Within MACE-MPA-0 (machine-learned potential), orthorhombic Ga3NP2 (Cmc21, orthorhombic) is found to have a K0 of 67 GPa.

rhombohedral Cd5S7Zn2 (R3m, rhombohedral) was studied in MACE-MPA-0 (machine-learned potential), where its K0 equals 54 GPa.

Within PET-OMat-S+D3(BJ) (machine-learned potential), Bi2SeS2 (Pm) is found to have a K0 of 33 GPa.

Within PET-MAD-S 1.6 (machine-learned potential), tetragonal AlN4Ti2Y (P-42m, tetragonal) is found to have a K0 of 176 GPa.

monoclinic ordered In0.4Ga0.6As (C2, monoclinic) was studied in PET-OMat-S (machine-learned potential), where its K0 equals 54 GPa.

monoclinic Rh5Ru (C2/m, monoclinic) was studied in PET-OMat-S (machine-learned potential), where its K0 equals 253 GPa.

Within DFT (PBE), orthorhombic Mo2O9W (Cmmm, orthorhombic) is found to have a K0 of 166 GPa.

Within EAM (force field), monoclinic Cu4Ni (C2/m, monoclinic) is found to have a K0 of 147 GPa.

Within DFT-LDA, hexagonal AsBr4ClMg4 (P-6, hexagonal) is found to have a K0 of 38 GPa.

rhombohedral ordered NiGe0.25Si0.75 (R3, rhombohedral) was studied in PET-OMat-S (machine-learned potential), where its K0 equals 163 GPa.

rhombohedral As8Ni3Pt (R-3, rhombohedral) was studied in DFT (PBEsol), where its K0 equals 137 GPa.

hexagonal ordered Sn1.5Ge1.5N4 (P-6, hexagonal) was studied in SevenNet-l3i5 (machine-learned potential), where its K0 equals 114 GPa.

trigonal CWZr (P3m1, trigonal) was studied in DFT (PBEsol), where its K0 equals 231 GPa.

trigonal B3GaIn2N3P3 (P31m, trigonal) was studied in PET-MAD-S 1.6 (machine-learned potential), where its K0 equals 145 GPa.

rhombohedral ordered Hf0.5Zr2.5N4 (R-3m, rhombohedral) was studied in PET-OMat-S (machine-learned potential), where its K0 equals 196 GPa.

Within PET-OMAD-S (machine-learned potential), orthorhombic CTaTi (Imma, orthorhombic) is found to have a K0 of 178 GPa.

rhombohedral N7Sc5Y2 (R-3m, rhombohedral) was studied in PET-OMat-S (machine-learned potential), where its K0 equals 179 GPa.

monoclinic B3Fe4 (C2/c, monoclinic) was studied in PET-OMat-S (machine-learned potential), where its K0 equals 233 GPa.

Within DFT (PBEsol), tetragonal ordered Mg0.2Hg0.8S (I-4m2, tetragonal) is found to have a K0 of 59 GPa.

orthorhombic ordered Sn0.5Si0.5O2 (Cmmm, orthorhombic) was studied in DFT (r2SCAN), where its K0 equals 260 GPa.

Within DFT (PBEsol), CsRb3F4 (Pm-3m) is found to have a K0 of 28 GPa.

InScGaAlO6 (Cm) was studied in MACE-MPA-0 (machine-learned potential), where its K0 equals 141 GPa.

cubic Nb3Ti (Fm-3m, cubic) was studied in DFT (PBE), where its K0 equals 153 GPa.

cubic ordered Cs0.75Rb0.25H (Pm-3m, cubic) was studied in DFT (PBEsol), where its K0 equals 11 GPa.